{"compound": "monoclinic ordered Sc0.125Al0.875N", "space_group": "Cm, No. 8", "system": "self-trapped hole polaron", "method": "r2SCAN", "trapping energy [eV]": 0.41, "level above valence band [eV]": 1.03, "distortion energy [eV]": 0.62}
{"compound": "alpha-quartz SiO2", "space_group": "P3221", "system": "self-trapped electron", "method": "r2SCAN", "remark": "no self-trapped carrier was found", "trapping energy [eV]": 0.00}